DFT results

Crystal, Symmetry, Case, Functional, Remark, Result
free-standing (011) slab of monoclinic (P21/c) HfO2 with 8 cation layers, -, adsorbate density 1 HF/37 Å² on each face, r2SCAN+rVV10, not checked against measurements, "effective coordination number in cation layer 1 (counted from the surface, mean of both faces) 5.8; effective coordination number in cation layer 2 (counted from the surface, mean of both faces) 6.7; effective coordination number in cation layer 3 (counted from the surface, mean of both faces) 6.8; effective coordination number in cation layer 4 (counted from the surface, mean of both faces) 6.7"
"I⁻ formation from gaseous SnClI by electron-induced ion-pair dissociation, leaving SnCl⁺", -, -, B2GP-PLYP-D3(BJ)//ωB97X-D3(BJ), not checked against measurements, thermochemical threshold energy at 0 K 6.98 eV
a-HfO2 on a-SiO2, -, O atom (bonded to 4 Hf at 2.15 to 2.33 Å; 2.2 Å into the amorphous HfO2 from the interface) in a stack, hybrid DFT (HSE06), one small model of the interface, intrinsic-atomic-orbital (IAO) charge of O (ground state) -0.82 e
"ZnO (wurtzite), Ca content 41.7% of cation sites", -, "zero stress, one Zn28Ca20O48 special quasirandom structure (SQS)", hybrid DFT (HSE06), not checked against measurements, lattice constant a 3.495 Å; lattice constant c 5.248 Å
splitting of adsorbed CO into adsorbed carbon and oxygen atoms on the rhodium (111) surface already carrying 4.0 carbon atoms per square nanometer, -, cell cross-section 1.01 nm^2, rev-vdW-DF2, "this method missed its lab check on clean surfaces' barriers; the layer rearranges into a higher form than its reference, and a lower one may exist", "activation barrier from the adsorbed reactant 3.30 eV; reverse activation barrier from the separately adsorbed products 1.62 eV; energy of the transition state relative to the gas-phase reactant 1.44 eV; energy of the transition state less that on the clean surface, both relative to the gas 0.74 eV"
attack of two HF molecules in water that cleaves the Si–O bond of SiF3-OSiH3 (a molecular model of SiO2), -, "3 additional explicit water molecules, 1 M preassociated etchant, associative pathway", r2SCAN-D4/SMD//B3LYP-D4, this method missed its lab check, Gibbs energy of the product complex relative to the separated reactants (25 °C) -5.7 kJ/mol
Ti2Sn3, "Cmce, orthorhombic", "r2SCAN-relaxed structure, a < c < b", PBEsol + Boltzmann transport with a constant relaxation time, the same calculation in r2SCAN missed its lab check on Hall coefficients for a constant mean free path; the mean Hall coefficient's sign depends on the scattering that is assumed; so anisotropic that a polycrystal's value can lie far from the mean, ordinary weak-field Hall coefficient at 295 K (negative if electron-like) (field along a) -2.73 ×10⁻¹⁰ m³/C; ordinary weak-field Hall coefficient at 295 K (negative if electron-like) (field along b) -5.02 ×10⁻¹⁰ m³/C; ordinary weak-field Hall coefficient at 295 K (negative if electron-like) (field along c) -12.7 ×10⁻¹⁰ m³/C; ordinary weak-field Hall coefficient at 295 K (negative if electron-like) (averaged over directions) -6.81 ×10⁻¹⁰ m³/C
"the aqueous conversion of [CrCl(OH)3(H2O)2]⁻ (octahedral, quartet) to [CrCl(OH)3(H2O)]⁻ (square pyramidal, quartet)", -, balanced by liquid water, PBE0-D3(BJ)/SMD//B3LYP-D4 with no outer waters, not checked against measurements, standard Gibbs energy change at 25 °C 12.4 kJ/mol
SiO2 on the polar faces of 4H-SiC, -, C atom (bonded to 4 Si at 1.86 to 1.91 Å; 2.2 Å from the defect's centre; 3.8 Å into the 4H-SiC from the interface at the Si face (0001) of 4H-SiC) at interstitial H (charge -1; 2.5 Å into the 4H-SiC from the interface at the Si face (0001) of 4H-SiC) in a stack, HSE06 ΔSCF, atoms' shifts narrowly missed their lab check; one small model of the interface, core-level C 1s binding-energy shift (relative to the mean line inside the 4H-SiC without the defect) -0.65 eV
dissociation of adsorbed W(OH)F4 into adsorbed WOF4 and H on W(110), -, -, RPBE//rev-vdW-DF2, -, activation barrier from the adsorbed reactant 0.66 eV
"near-interfacial V_O in an amorphous ZrO2/Al2O3 bilayer, both layers amorphous", -, "interface 2, depth 0.6 Å into a-ZrO2, CN(Al) = 1, CN(Zr) = 3", hybrid DFT (HSE06), one site in one model; a metastable level; this method missed its lab check; includes rebonding, vertical level above valence band of amorphous ZrO2 (charge +1 to 0) 4.68 eV; relaxation energy after the vertical transition (charge +1 to 0) 1.18 eV; vertical level above valence band of amorphous ZrO2 (charge 0 to +1) 2.21 eV; relaxation energy after the vertical transition (charge 0 to +1) 1.29 eV; mass-weighted displacement ΔQ between the charge states (+1/0) 4.8 amu^½ Å
Al(CH2CHCH2)(CH3)2* dissociation into Al(CH2CHCH2)(CH3)* and CH3* on the Al/Ir-terminated IrAl(110) surface, -, -, optB88-vdW//rev-vdW-DF2, this method puts whole depositions too far uphill, reaction energy (each species adsorbed separately) -0.17 eV
the gas-phase dissociative ionization e⁻ + CuHCl → CuH + Cl⁺ + 2 e⁻, -, -, B2GP-PLYP-D3(BJ)//ωB97X-D3(BJ), not checked against measurements; the double hybrid and the other functionals disagree, thermochemical threshold energy at 0 K 14.78 eV
Zn + W system (two neutral atoms in free space), -, "lowest state found, E_int/Vnn, with Vnn the nuclear repulsion energy", scalar-relativistic r2SCAN, "not checked against measurements; lacks spin-orbit coupling, which matters here", screening function (1 Å apart) 0.00503; screening function (1.1 Å apart) 0.00348; screening function (1.2 Å apart) 0.00242; screening function (1.3 Å apart) 0.00170; screening function (1.4 Å apart) 0.00120; screening function (1.5 Å apart) 0.000848
a-TiO2 (4.1 OH/nm²), -, "reaction Mo(cht)(CO)3 → Mo(cht)(CO)2* + CO (Mo(cht)(CO)3 = tricarbonyl(cycloheptatriene)molybdenum), simulation cell cross-section 1.46 nm²", optB88-vdW//r2SCAN+rVV10, r2SCAN+rVV10 missed its lab check on barriers; one patch of a glass that a learned potential made, activation barrier (from the adsorbed state) 1.66 eV; transition-state energy (relative to the separated reactants) 0.47 eV
Ag substitution for Co at the Σ11 (113)[1-10] symmetric tilt GB in fluorite CoSi2, -, areal solute density 1/0.94 nm⁻², RPBE, not checked against measurements, segregation energy from a substitutional site in bulk CoSi2 (negative if bound) (most stable site) -0.79 eV
amorphous InGaZnO4 (cooled at 3 K/ps), -, "O atom (bonded to 1 In, 1 Ga and 2 Zn at 1.84 to 2.36 Å), defect-free, quenched sample 4", r2SCAN with semicore states, such values missed their lab check; a learned potential made the glass, quadrupole coupling C_Q of ¹⁷O -3.89 MHz
"amorphous multicomponent oxide with In, Ga and Zn cations in a mole ratio of 2:1:2", -, "O atom (neighbours Zn at 2.03 Å (which has 4 O), In at 2.09 Å (5 O), In at 2.12 Å (5 O), In at 2.34 Å (6 O); 2.43 Å from the defect) at an O vacancy (charge +2; the missing O was bonded to 2 In and 2 Zn; nearest metals In at 2.4 Å, Zn at 2.7 Å, In at 2.8 Å, Zn at 3.2 Å and In at 3.6 Å)", LAK ΔSCF on r2SCAN geometries, "not checked against measurements; a learned potential made the glass; includes a lasting rearrangement of the glass; without the cell's charged background, about 0.2 eV higher per unit of positive charge", core-level O 1s binding-energy shift (relative to its element's mean in the defect-free film) 0.56 eV
β-Si3N4(0001) with 6.0 NH2 and 6.0 NH per nm², -, "band of the scissor of NH2 bonded to Si (3 modes per cell) at the reacting site after the step N-H* + Hf(MeCp)2Me(OMe) → N-Hf(MeCp)2(OMe)* + CH4, 1.5 nm² cell", DFT-PBEsol, not checked against measurements; the product may have lower forms, "infrared intensity (per cell, field normal to the surface) 67 km/mol"
process CFClBrI(g) + e⁻ → CFClI(g) + Br⁺(g) + 2e⁻, -, -, ωB97M-V//ωB97X-D3(BJ), -, thermochemical threshold energy at 0 K 14.16 eV
otherwise H-covered Si(110), -, "band of the Si-H stretch of SiH bonded to three Si (2 modes per cell) at the reacting site before the step Si2H6(g) → SiH3* + SiH3* (at two bonded surface atoms (bare Ge and bare Ge)), 1.3 nm² cell", DFT-PBEsol, not checked against measurements, "infrared intensity (per cell, field normal to the surface) 17 km/mol"
gas-phase electron-impact dissociative ionization e + CClBrI2 → CClBrI⁺ + I + 2e, -, -, ωB97M-V//ωB97X-D3(BJ), -, thermochemical threshold energy at 0 K 9.30 eV
Zr solute atom at the [1-10]-axis Σ3 symmetric tilt CSL boundary on the (112) plane of bcc Mo, -, areal solute density 1/0.73 nm⁻², DFT (r2SCAN), only its sign was checked against measurements, Rice-Wang change in the work of separation per solute atom (negative if embrittling) (solute at its most stable site on either fracture surface) -0.96 eV; change in the work of separation per area (solute at its most stable site on either fracture surface) -0.21 J/m²
Ta(CH3O)3(NH2) adsorbed on N-terminated ε-TaN(10-11), -, -, rev-vdW-DF2, -, shortest bond from adsorbate Ta to surface N 2.19 Å; shortest bond from adsorbate Ta to surface Ta 2.78 Å; shortest bond from adsorbate O to surface Ta 2.09 Å; shortest bond from adsorbate N to surface Ta 2.19 Å; longest Ta-O bond length within the adsorbate 2.18 Å; longest C-O bond length within the adsorbate 1.44 Å